{"formula": "O13W4", "sg": "P1, No. 1", "xc": "HSE06", "calculated E_g^dir [eV]": 3.55}
{"formula": "GeS3Si", "sg": "P1, No. 1", "xc": "r2SCAN+rVV10", "cell volume per atom [Å3/atom]": 24}
{"formula": "B7Nb4O24Rb4Sb", "sg": "P1, No. 1", "xc": "HSE06", "calculated E_g^dir [eV]": 4.73, "calculated band gap with SOC [eV]": 4.68}
{"formula": "CuGeInSe4", "sg": "I-4, No. 82", "xc": "r2SCAN+rVV10", "magnetic moment per atom [μB per atom]": 0.0}
{"formula": "ordered GaSe0.25S0.75", "sg": "P6_3/mmc, No. 194", "xc": "r2SCAN+rVV10", "rigidity modulus [GPa]": 21, "modulus of elasticity in tension [GPa]": 53}
{"formula": "Ir5Ni10OsTe32", "sg": "C2/m, No. 12", "xc": "r2SCAN", "enthalpy of formation [eV/atom]": -0.2}
{"formula": "GaGe3Ni4", "sg": "P2_1/m, No. 11", "xc": "r2SCAN", "rigidity modulus [GPa]": 65, "modulus of elasticity in tension [GPa]": 170}
{"formula": "Ca2Te4Zr", "sg": "Pbam, No. 55", "xc": "r2SCAN+rVV10", "magnetic moment per atom [μB per atom]": 0.0}